{"formula": "Ga2O3", "sg": "R-3c", "case": "corundum-type structure, in tension along [0001], other stresses relaxed", "xc": "r2SCAN meta-GGA", "remark": "past the first instability in r2SCAN", "effective elastic modulus of the slowest sound wave at tensile strain ε = 12.5% [GPa]": -10.7, "effective elastic modulus of the slowest sound wave at tensile strain ε = 15% [GPa]": -51.3, "effective elastic modulus of the slowest sound wave at tensile strain ε = 17.5% [GPa]": -128.9}
{"formula": "bilayer of GaSe-type GaInS2 (S-In-Ga-S from the bottom) on SnSe2 in AbC BaaB stacking", "case": "sites lettered from the bottom, anions in capitals, strained to a common lattice", "xc": "r2SCAN+rVV10", "remark": "not checked against measurements", "calculated band gap E_g [eV]": 1.0}
{"formula": "Mg-W co-doped m-ZrO2 (P21/c), 6.25 cat% Mg and 6.25 cat% W", "case": "stress-free, one quasi-random Zr28Mg2W2O64 cell", "xc": "DFT-LDA", "remark": "not checked against measurements", "mean optical dielectric constant": 5.37}
{"formula": "bare Ir(111)", "case": "ordered monolayer of the carboxylic acid C7H5F9O2 (R-COOH → RCOO* + ½ H2, R = 1H,1H,2H,2H-perfluorohexyl), 2.24 molecules per nm², 1 per cell", "xc": "r2SCAN+rVV10 on rev-vdW-DF2 geometries", "remark": "this kind of calculation missed its lab check; such changes were mostly too negative", "work function shift relative to the uncoated surface [eV]": -1.08}
{"formula": "Ge(100)-(2×1), with one H on each dimer atom", "case": "surface Ge atom (bonded to H and 2 Ge, and to O of the adsorbate; level with the adsorbate-free surface's top heavy atom) beside reacted MoO2Cl2 (inserted into a surface Ge-Ge bond), coverage 0.78 per nm²", "xc": "HSE06 ΔSCF on r2SCAN+rVV10 geometries", "remark": "its lab check passed, but had no case like this; a 3p hole stands in for the 3d one; other products may be lower", "Ge 3d5/2 BE (vs. E_vac of the adsorbate-free surface, one-point calibration to experiment) [eV]": 34.73, "Ge 3d5/2 binding energy shift relative to the substrate peak [eV]": 1.02}
{"formula": "aqueous silicon–hydrogen bond oxidation in the SiH(GeH3)(OH)–H cluster model of SiGe with HO2⁻ as the oxidizing agent", "case": "3 further explicit waters, etchant at 1 mol/L, multistep oxidation", "xc": "DLPNO-CCSD(T)/CBS//B3LYP-D4 plus ωB97M-V/SMD solvation", "remark": "this method missed its lab check", "ΔG‡(25 °C, largest rise from reactants or any earlier minimum) [kJ mol⁻¹]": 50.7, "base-10 logarithm of the per-bond Eyring rate in s⁻¹ at 25 °C and an etchant concentration of 1 mol L⁻¹": 3.9}
{"formula": "aqueous-phase oxidation by H2SO5 of the Si-H bond in silicon modeled as a SiH2(SiH3)-H cluster", "case": "3 further explicit waters, etchant at 1 mol/L, its parts already together, one-step oxidation", "xc": "B3LYP-D4/C-PCM", "remark": "this method missed its lab check; B3LYP-D4 and ωB97M-V disagree, so the saddle may be misplaced", "rise in G at 25 °C evaluated between the same two points as the ωB97M-V barrier [kJ mol⁻¹]": 103.1}
{"formula": "decomposition of SiF2I2* into SiFI2* and F* over Ni/Si-terminated NiSi(010) (lattice constants ordered b < a < c)", "xc": "optB88-vdW//rev-vdW-DF2", "remark": "the same calculation in rev-vdW-DF2 missed its lab check; the path may rise further; only an estimate, as no saddle converged", "activation energy from the adsorbed reactant [eV]": 0.19, "transition-state energy relative to the gas-phase reactant [eV]": -0.48}
{"formula": "NH3-assisted aqueous-phase reaction GeH2(OH)-GeH3 + H2O (Ge–Ge cleavage, Ge cluster model)", "case": "3 further explicit waters, etchant at 1 mol/L, associative path", "xc": "PBE0-D3(BJ)/SMD//B3LYP-D4", "remark": "this method missed its lab check; the change with temperature is unreliable; ωB97M-V's barriers for Ge and SiGe are far above those from measured etch rates", "base-10 logarithm of the per-bond Eyring rate in s⁻¹ at 80 °C and an etchant concentration of 1 mol L⁻¹": -4.6}
{"formula": "transition state of the gas-phase protolysis Pt(MeCp)(CH3)I2 + HI → Pt(MeCp)I3 + CH4", "case": "singlet path", "xc": "ωB97X-D3(BJ)", "interatomic distance R(H-C) of the incipient bond [angstrom]": 1.33, "Mayer bond order of the developing hydrogen–carbon bond": 0.44}
{"formula": "an O vacancy near the interface of HfO2 on GaN(0001)", "case": "3.3 Å into the amorphous HfO2 from interface 1, the Ga face, (0001), of GaN against HfO2, at a site bonded to 4 Hf", "xc": "HISS", "remark": "one site in one model; one charge is only metastable; the defect moves or rebonds away from this site; a lower structure may be missing; the same calculation in HSE06 missed its lab check", "thermodynamic charge-state transition energy (+2/+1) from the valence band top of GaN [eV]": 6.24}
{"formula": "wurtzite GaN", "sg": "P6_3mc", "case": "point defect Ta_i, net spin 1 μB at charge +4 and 0 μB at charge +3, in a metastable form at charge +4", "xc": "HSE06 hybrid DFT", "remark": "the same atoms are lower as another defect; an unsure charge correction; such values missed their lab check", "relaxation energy in charge state +4, from the equilibrium geometry of charge state +3 [eV]": 0.70, "Huang–Rhys factor for lattice relaxation after the charge-state change +3 → +4, evaluated in charge state +4": 22, "effective harmonic phonon energy of the q = +4 potential energy curve in the +4/+3 configuration coordinate diagram [meV]": 28, "relaxation energy in charge state +3, from the equilibrium geometry of charge state +4 [eV]": 0.76, "Huang–Rhys factor for lattice relaxation after the charge-state change +4 → +3, evaluated in charge state +3": 23, "effective harmonic phonon energy of the q = +3 potential energy curve in the +4/+3 configuration coordinate diagram [meV]": 28}
{"formula": "amorphous Ga-Zn oxide (Ga:Zn = 2:1)", "case": "O atom (bonded to 3 Ga at 1.79 to 2.08 Å), defect-free, quenched sample 4", "xc": "LAK on r2SCAN geometries", "remark": "such values missed their lab check; a learned potential made the glass", "¹⁷O quadrupolar coupling constant C_Q [MHz]": 4.31}
{"formula": "InAlP2", "sg": "P-4m2", "case": "interstitial Si", "xc": "r2SCAN with HSE06 band edges", "remark": "a lower state may be missing; a charge may not be stable", "E(0/1−) - E_VBM [eV]": 2.06, "E_CBM - E(0/1−) [eV]": 0.20, "E(1−/2−) - E_VBM [eV]": 2.12, "E_CBM - E(1−/2−) [eV]": 0.14}
{"formula": "the reaction Rh(CH2CHCH2)3* → Rh(CH2CHCH2)2(CH2CHCH)* + H* on Rh(111)", "xc": "rev-vdW-DF2", "remark": "this method puts whole depositions too far uphill", "ΔE_rxn (species adsorbed separately) [eV]": -1.83}
{"formula": "dimerized Si(100)-(2×1) with one NH2 at the same end of every dimer in the row and one H at the opposite end", "case": "etch step (*Si)2(*SiH)Si(NH2) + HBr(g) → (*Si)2(*SiH)SiBr + NH3(g) (HBr replacing NH2), 1.18 nm² cell", "xc": "HSE06-D3(BJ)//r2SCAN+rVV10 with a CCSD(T) cluster correction", "remark": "not checked against measurements", "overall reaction energy (isolated reactants to isolated products) [eV]": -0.81, "ΔE_rxn from isolated reactants to adsorbed products (before desorption) [eV]": -1.03, "desorption energy of the gas-phase product [eV]": 0.22}
{"formula": "HfO2/SiO2 on Si0.75Ge0.25(001) strained to Si", "case": "O atom (bonded to 2 Si at 1.62 to 1.64 Å with an angle of 132°; 4.2 Å from the defect's centre; 0.9 Å into the amorphous SiO2 from the Si0.75Ge0.25/SiO2 interface at the channel's upper face) at a Si vacancy with added 2 H (charge 0; 2.5 Å into the Si0.75Ge0.25 from the Si0.75Ge0.25/SiO2 interface at the channel's upper face) in a stack", "xc": "PBEsol ΔSCF on HSE06 geometries", "remark": "atoms' shifts narrowly missed their lab check; one small model of the interface; the alloy is an ordered stand-in", "E_B(O 1s) − mean E_B(O 1s, interior of defect-free a-SiO2 on the upper channel face) [eV]": -0.62, "initial-state part of the O 1s shift relative to the mean line inside the amorphous SiO2 on the channel's upper face without the defect [eV]": -0.13, "final-state contribution to the O 1s core-level shift, referenced to the mean line in the defect-free amorphous SiO2 on the channel's upper face [eV]": -0.49}
{"formula": "one Pb atom on suspended single-layer 1T-SnS2 with a closest-spaced pair of V_S, one per face", "xc": "r2SCAN+rVV10", "remark": "not checked against measurements", "penetration barrier through the sheet from the most stable site [eV]": 2.06}
{"formula": "Hf0.5Zr0.5O2:La (Pca2₁, 12.5% cation-site substitution, 3.12% of O sites vacant for charge balance)", "case": "(111) film at 0% biaxial strain, one quasi-random Hf14Zr14La4O62 cell, uniform polarization reversal with oxygen crossing the cation planes, through Pbcm", "xc": "r2SCAN+rVV10", "remark": "not checked against measurements; includes an atom's hop to another site", "activation barrier for ferroelectric switching [meV per formula unit]": 178.2, "energy of the switched state relative to the initial state, with the dopant sites unchanged [meV per formula unit]": 55.6, "spontaneous polarization P_s (half the switched charge along c) [μC cm⁻²]": 72.6, "spontaneous polarization P_s perpendicular to the film plane [μC cm⁻²]": 42.1}
{"formula": "In-Ga-O in the amorphous phase (In:Ga at. ratio 3:1)", "case": "Ga atom (bonded to 4 O; 2.78 Å from the defect) at interstitial H (charge +1; as a hydroxyl; nearest metals In at 2.4 Å, In at 2.6 Å, Ga at 2.8 Å, In at 2.8 Å and In at 3.0 Å)", "xc": "HSE06 on r2SCAN geometries", "remark": "such values missed their lab check; a learned potential made the glass; includes a lasting rearrangement of the glass", "NQCC C_Q for Ga-71 [MHz]": 27.1}
{"formula": "gas-phase dissociative electron attachment e⁻ + InCl3(NCMe) → InCl2(NCMe)⁻ (as loosely held pieces) + Cl", "case": "NCMe: acetonitrile", "xc": "CCSD(T)//ωB97X-D3(BJ)", "remark": "not checked against measurements", "thermodynamic energy threshold E_thr at 0 K [eV]": 0.72}
{"formula": "NH2/NH-terminated β-Si3N4(0001) (6.0 NH2 nm⁻², 6.0 NH nm⁻²)", "case": "band of the Si-N stretch of NH2 bonded to Si (3 modes per cell) at the reacting site before the step N-H* + RuCp2 → N-Ru(C5H5)* + CpH, 1.5 nm² cell", "xc": "HSE06-D3(BJ)", "remark": "such values missed their lab check in r2SCAN+rVV10", "harmonic freq. (intensity-weighted avg.) [1/cm]": 848}
{"formula": "bare (10-10) facet of hexagonal wurtzite ZnO", "case": "Cl atom (in Cl2Ti; bonded to Ti, and to 2 Zn of the surface) of the adsorbed product of the step TiCl3* → TiCl2* + Cl* (earlier: TiCl4 dissociates at its bond to Cl), coverage 0.75 per nm²", "xc": "r2SCAN ΔSCF on r2SCAN+rVV10 geometries", "remark": "its lab check passed, but had no case like this; the product may have lower forms", "Cl 2p3/2 BE (vs. E_vac of the adsorbate-free surface, one-point calibration to experiment) [eV]": 204.64}
{"formula": "a bilayer of H-MoSeTe (Se-Mo-Te from the bottom) on H-MoSeTe (Te-Mo-Se from the bottom) in AbA BcB stacking", "case": "sites lettered from the bottom, anions in capitals", "xc": "rev-vdW-DF2", "remark": "not checked against measurements", "E_v vs. top-surface vacuum level [eV]": -4.396, "CB edge position vs. top vacuum level [eV]": -3.797}
{"formula": "a-SiO2 (4.1 OH/nm²)", "case": "band of the wag of CH2 bonded to C and N (mixed with the umbrella of CH3 bonded to C; 2 modes per cell) at the reacting site before the step (O)2Hf(NEtMe)2* + H2O → (O)2Hf(NEtMe)(OH)* + HNEtMe (earlier: Hf(NEtMe)4 binds at O-H and loses NEtMe as HNEtMe, then the grafted group loses NEtMe as HNEtMe to another O-H), 1.5 nm² cell", "xc": "rev-vdW-DF2", "remark": "not checked against measurements; one small patch, and a learned potential made the glass", "out-of-plane IR intensity per cell [km/mol]": 0.2}
{"formula": "SiH(CH3)3 adsorbed on Mo(110) already carrying 10.7 Si adatoms per square nanometre", "case": "1.12 nm² cell", "xc": "r2SCAN+rVV10//rev-vdW-DF2", "remark": "the same calculation in rev-vdW-DF2 missed its lab check on clean surfaces", "E_ad (negative = bound) [eV]": -0.48}
{"formula": "a single Cl adatom on Hf(0001)", "xc": "DFT (PBEsol)", "remark": "not checked against measurements", "adsorption energy referenced to the isolated gas-phase atom (negative if bound) [eV]": -5.264}
{"formula": "V2N", "sg": "P-31m", "case": "interstitial zinc (Zn_i) diffusion", "xc": "r2SCAN meta-GGA", "Bader charge on Zn at the saddle point [e]": -0.37, "local magnetic moment on Zn in the transition state [μ_B]": 0, "relaxation volume ΔV_rel at the transition state [Å^3]": 13.3, "minimum Zn-V distance at the transition state [angstrom]": 2.13, "minimum Zn-N distance at the transition state [angstrom]": 2.50}
{"formula": "rutile GeO2 (P42/mnm) containing 1.5×10²¹ cm⁻³ substitutional W on Ge sites (4.17% site fraction)", "case": "periodic array of neutral dopants, at the undoped r2SCAN lattice, site symmetry mmm, no spin-orbit coupling", "xc": "TASK on r2SCAN geometries", "remark": "not checked against measurements; another form is close in energy, and other methods may prefer it", "total magnetization per dopant atom [μ_B]": 2, "local spin moment m_W [μ_B]": 1.65, "spin magnetic moment on the atoms coordinating W [μ_B]": -0.08}
{"formula": "the gas-phase protolysis Ta(CH3O)2(NH2)3 + NH3 → Ta(CH3O)(NH2)4 + CH3OH", "xc": "PW6B95-D3(BJ)//ωB97X-D3(BJ)", "remark": "the same calculation in ωB97M-V missed its lab check on activation energies; the saddle lies below the separated products", "ΔH‡ (298 K, singlet path, vs. separated reactants) [kJ mol⁻¹]": 49.8}
{"formula": "C on Si's site near the interface of SiO2 on 4H-SiC(11-20)", "case": "0.9 Å into the 4H-SiC from interface 1, at a site bonded to 3 C + 1 O", "xc": "HSE06 hybrid DFT", "remark": "one site in one model; this method missed its lab check; includes rebonding", "optical transition level for charge -1 → 0 above E_V of 4H-SiC [eV]": 1.78, "structural relaxation energy after vertical charging, q = -1 to q = 0 [eV]": 1.32, "total mass-weighted displacement, 0/-1 [amu^½ Å]": 7.2}
{"formula": "the reaction Co(acac)2* → Co(CH3C(O)CHC(CH2)O)(acac)* + H* on Co/Si-terminated CoSi(100) precovered with 3.8 I per nm²", "case": "1.56 nm² cell, acac: acetylacetonate", "xc": "harmonic transition-state theory on r2SCAN+rVV10//rev-vdW-DF2", "remark": "the same calculation in rev-vdW-DF2 missed its lab check on clean surfaces' barriers; the barrier may be too high, as the path starts above the reactants' lowest state; the search may have missed a lower arrangement of the layer; the slab's lower magnetic state isn't used; may be too fast, as any rise to the separated fragments isn't counted; may be bound too weakly, as this method favours another spin", "decadic logarithm of the reactive sticking coefficient at 300 °C in the absence of blocking by the layer": -0.2}